We ran r²SCAN+D4 on B2PSb [R3m, rhombohedral] and found that its hole conductivity effective mass (directional harmonic mean) is 0.241 m₀.